First-principles data

When tetragonal LaPt2Cd2 (I4/mmm, no. 139) is calculated with PBEsol, the bulk modulus B is 107 GPa.
When orthorhombic CaAg3Ga2 (Cmmm, no. 65) (-1% biaxial strain in the (001) plane) is calculated with optB88-vdW, the DOS within ~0.2 eV of EF is 0.343 states/eV per atom.
We ran PBEsol on trigonal NaAgCdS2 (P3m1, no. 156) and found that its lowest ω_opt(Γ) (< 0 if imaginary) is 43.54 cm-1.
When monoclinic Rb6H4IBr (C2/m, no. 12) (on the lattice of Cs6H4IBr) is calculated with HSE06, the theoretical minimum vertical band gap is 3.965 eV.
We ran r2SCAN on monoclinic ordered In0.25Ga0.5Al0.25Sb0.5As0.5 (Cm, no. 8) (-3% uniaxial strain along [001], other dimensions held) and found that its lowest ω_opt(Γ) (< 0 if imaginary) is 47.04 cm-1.
We ran HSE06 on ScAsSe3 (P21/m) and found that its ⟨dNN⟩ (As site, 6-fold coordination) is 2.729 Å.
When CuCd2As2O8 (P-1) is calculated with PBEsol, the atomic volume is 14 Å³/atom.
When monoclinic ordered Sn2Se1.5S1.5 (P2/m, no. 10) is calculated with HSE12s, the theoretical Eg is 0.0 eV.
When monoclinic HfZrTiN3 (C2, no. 5) is calculated with r2SCAN, the atomic volume is 11 Å³/atom.
We ran HISS+SOC on Cd3In2GaP3Se3 (Cm) and found that its theoretical minimum vertical band gap is 1.804 eV.
When rhombohedral NaFe2BiO6 (R3, no. 146) is calculated with PBEsol, the theoretical Eg is 0.0 eV.
We ran r2SCAN+D3(BJ)-ATM on Ag2ZnSiSe4 (I-4) and found that its average high-frequency dielectric constant is 7.067 and its n∞ (orientational average) is 2.658.
When orthorhombic NbPSe (Immm, no. 71) is calculated with r2SCAN, the lowest ω_opt(Γ) (< 0 if imaginary) is 147.2 cm-1.
When orthorhombic W2Cr3Mo (Amm2, no. 38) is calculated with r2SCAN, the lowest ω_opt(Γ) (< 0 if imaginary) is 134.7 cm-1.
We ran r2SCAN+rVV10 on rhombohedral SnGeBi2S5 (R3m, no. 160) (remark: doubtful: differences from other cells or methods may come from unequal k-meshes, smearings or other settings; without LO-TO splitting) and found that its top zone-centre optical mode is 285 cm-1.
When trigonal TiTaN2 (P-3m1, no. 164) is calculated with LDA+SOC, the DOS within ~0.2 eV of EF is 0.567 states/eV per atom and the mean Fermi velocity ⟨vF⟩ is 3.421 10⁵ m/s.
When orthorhombic Ba3SeTe2 (Immm, no. 71) is calculated with PBEsol (remark: doubtful), the electron band mass is 0.38 m_0.
When orthorhombic VCr3B2 (Fmm2, no. 42) (+0.8% uniaxial strain along [001]) is calculated with WC, the DOS within ~0.2 eV of EF is 0.836 states/eV per atom.
When Cu3Al2GaS6 (C2/m) is calculated with HSE06, the calculated density is 3.708 g/cm^3, the average nearest-neighbor distance is 2.219 Å, the unit-cell edge length a is 6.176 Å, the b lattice parameter is 10.70 Å, the lattice parameter c is 7.170 Å and the lattice parameter β (conventional cell) is 106.7 °.
We ran HSE06 on orthorhombic Ta2VN3 (Ima2, no. 46) and found that its DOS within ~0.4 eV of EF is 0.140 states/eV per atom.
In the lab, AgInS2 (chalcopyrite, I-42d) shows a band gap of 1.87 eV (300 K). We ran revPBE0 on tetragonal AIS (P-4m2, no. 115) and found that its theoretical minimum vertical band gap is 2.093 eV.
When tetragonal ordered Mg0.4Zn0.6S (I-4m2, no. 119) is calculated with r2SCAN (remark: without LO-TO splitting), the top zone-centre optical mode is 427 cm-1.
When tetragonal W4VRu (P4/mmm, no. 123) is calculated with r2SCAN, the c-axis resistivity–mean free path product is 16.31 10⁻¹⁶ Ω m².
When tetragonal Na2MgSnSe4 (I-4, no. 82) is calculated with r2SCAN+D3(BJ)-ATM (remark: doubtful: it includes the strain energy of another functional's geometry), the formation energy per atom is -1.1 eV per atom.
We ran r2SCAN on tetragonal BePbZnCdS4 (I-4, no. 82) and found that its harmonic average of the effective mass of holes over crystal directions is 0.537 m_0 and its maximum phonon frequency at Γ (simulation cell) is 495.2 cm-1.
When orthorhombic W3S8O (Cmmm, no. 65) (at 4 GPa) is calculated with HSE06, the DOS within ~0.4 eV of EF is 0.346 states/eV per atom.
When cubic CaIn2Se4 (Fd-3m, no. 227) is calculated with PET-OMat-S (machine-learned potential), the atomic volume is 29 Å³/atom.
We ran r2SCAN on ZnTiF6 (R-3) and found that its theoretical Eg is 4.6 eV.
When rhombohedral cadmium(II) telluride (R3m, no. 160) is calculated with PBEsol, the maximum phonon frequency at Γ (simulation cell) is 151.7 cm-1.
We ran rSCAN on monoclinic ordered CuAl0.5Ga0.5I4 (C2, no. 5) (remark: doubtful: it includes the strain energy of another functional's geometry) and found that its mixing energy relative to CuGaI4 and CuAlI4 in the I-4 structure is -0.057 meV per atom.
We ran PBEsol on HSE06 bands + spin-orbit coupling on tetragonal RbLiZnS2 (I-4m2, no. 119) and found that its electron mobility (directional average, 300 K) is 97.87 cm² V⁻¹ s⁻¹, its in-plane (basal) electron mobility at 300 K is 106.8 cm² V⁻¹ s⁻¹ and its electron mobility along the c axis at 300 K is 79.92 cm² V⁻¹ s⁻¹.
When tetragonal Ca2Ag2SeTeF2 (P4mm, no. 99) (on the lattice of Sr2Ag2SeTeF2) is calculated with PBEsol (remark: without LO-TO splitting), the top zone-centre optical mode is 252 cm-1.